Calculated properties

At the DFT (PBEsol) level, calcium carbide (CaC2) (I4/mmm, no. 139) (+4.5% biaxial strain in the (001) plane, other dimensions held) shows a lowest ω_opt(Γ) (< 0 if imaginary) of 163.1 cm⁻¹, a mean clamped-ion dielectric constant of 3.936, a long-wavelength index of refraction (isotropic average) of 1.984 and a birefringence (ne − no) of 0.274. As measured, unstrained CaC2 (I4/mmm) has a size of the birefringence of 0.05 (at 589 nm). As measured, unstrained CaC2 (tetragonal, I4/mmm) has a refractive index of 1.75 (at 589 nm, 298 K).